gadolinium yttrium oxide (Gd$_3$YO$_6$) (space group R$\bar{3}$, rhombohedral), $\mathrm{Pb_{Y}}$ (site 2 of 2), 1 in every 4 substituted
functional: HSE06 hybrid DFT
remark: doubtful: it includes the strain energy of another functional's geometry
ΔE$_{sub}$: 8.0 eV

Al$_3$In$_4$As$_6$Sb (space group Cm, monoclinic), $\mathrm{Pb_{In}}$ (site 1 of 4), 1 in every 12 substituted
functional: HSE06 hybrid DFT
remark: doubtful: it includes the strain energy of another functional's geometry
ΔE$_{sub}$: 1.6 eV

InGa3P2As2 (space group Amm2), Sn substituting for As, 1 in 8
functional: mBEEF
remark: doubtful: it includes the strain energy of another functional's geometry
ΔE$_{sub}$: 1.9 eV

Mg3Ag2Al7 (space group R-3m), Sn substituting for Al (7-fold site), 1 in 28
functional: SevenNet-0 (machine-learned potential)
ΔE$_{sub}$: 0.4 eV

Ta2Co (space group I4/mcm), Mg substituting for Co, 1 in 8
functional: OFR2
remark: doubtful: it includes the strain energy of another functional's geometry
ΔE$_{sub}$: 3.2 eV

hexagonal SnTi$_3$, $\mathrm{Nb_{Sn}}$, 1 in every 6 substituted
functional: DFT (PBEsol)
ΔE$_{sub}$: 2.0 eV

magnesium vanadium iodide (MgVI$_4$) (space group R$\bar{3}$m, rhombohedral), $\mathrm{Sr_{Mg}}$, 1 in every 4 substituted
functional: MACE-MPA-0+D3(BJ) (machine-learned potential)
ΔE$_{sub}$: -1.4 eV

Ga$_6$NP$_3$As$_2$ (space group Pm, monoclinic), $\mathrm{Zn_{Ga}}$ (site 5 of 6), 1 in every 12 substituted
functional: SevenNet-0 (machine-learned potential)
ΔE$_{sub}$: 0.0 eV

Sr2SnO4 (space group Cmce), Ti substituting for Sn, 1 in 4
functional: HSE06 hybrid DFT
ΔE$_{sub}$: -5.0 eV

BiSbAs$_2$ (space group R3m, rhombohedral), $\mathrm{Ge_{Sb}}$, 1 in every 7 substituted
functional: DFT-LDA
remark: doubtful: it includes the strain energy of another functional's geometry
ΔE$_{sub}$: 0.0 eV

ZnAl (space group P4/mmm), Cu substituting for Zn, 1 in 16
functional: PET-OMat-S (machine-learned potential)
ΔE$_{sub}$: -0.2 eV

barium palladium gold germanide (Ba$_2$Pd$_4$AuGe$_3$) (space group P$\bar{4}$m2, tetragonal), $\mathrm{Hg_{Au}}$, 1 in every 4 substituted
functional: DFT (PBEsol)
ΔE$_{sub}$: -0.1 eV

chalcopyrite SnZnP$_2$, $\mathrm{As_{Zn}}$, 1 in every 8 substituted
functional: DFT (PBEsol)
ΔE$_{sub}$: 2.7 eV

NbTaCN (space group P3m1, trigonal), $\mathrm{O_{N}}$ (site 3 of 3), 1 in every 12 substituted
functional: SevenNet-l3i5 (machine-learned potential)
ΔE$_{sub}$: -0.9 eV

Cd$_3$SbClI$_2$ (space group Pm, monoclinic), $\mathrm{Te_{I}}$ (2-fold site), 1 in every 8 substituted
functional: HSE06 hybrid DFT
remark: doubtful
ΔE$_{sub}$: 1.6 eV

HfZrO4 (space group I41md), Ti substituting for Hf, 1 in 4
functional: r2SCAN meta-GGA
ΔE$_{sub}$: 1.6 eV

In3Ga3As2Sb4 (space group P3m1), Pb substituting for In (site 1 of 3), 1 in 9
functional: MACE-MPA-0 (machine-learned potential)
ΔE$_{sub}$: 0.7 eV

orthorhombic ZnSiN$_2$, $\mathrm{As_{N}}$ (site 2 of 2), 1 in every 16 substituted
functional: DFT (PBEsol)
ΔE$_{sub}$: 4.0 eV

Hg2SeTe (space group R3m), Ag substituting for Hg (next to 4 Te), 1 in 16
functional: PET-MAD-S 1.6 (machine-learned potential)
ΔE$_{sub}$: 0.5 eV

silver iron zirconium fluoride (AgFeZr$_2$F$_{11}$) (space group C2/m, monoclinic), $\mathrm{Sc_{Zr}}$, 1 in every 4 substituted
functional: r2SCAN meta-GGA
remark: doubtful
ΔE$_{sub}$: -0.2 eV

AlGa$_3$SeTe$_5$ (space group Cm, monoclinic), $\mathrm{As_{Te}}$ (site 2 of 5), 1 in every 15 substituted
functional: r2SCAN meta-GGA
ΔE$_{sub}$: 0.7 eV

tetragonal PdO (space group P4$_2$/mmc, tetragonal), $\mathrm{P_{O}}$, 1 in every 16 substituted
functional: GAM
ΔE$_{sub}$: 0.5 eV

ScYCS (space group P6$_3$mc, hexagonal), $\mathrm{N_{C}}$, 1 in every 8 substituted
functional: PET-MAD-S 1.6 (machine-learned potential)
ΔE$_{sub}$: -2.8 eV

intermetallic MgLaCuGa (space group F$\bar{4}$3m, cubic), $\mathrm{Pb_{Mg}}$, 1 in every 8 substituted
functional: DFT-LDA
remark: doubtful: it includes the strain energy of another functional's geometry
ΔE$_{sub}$: 0.2 eV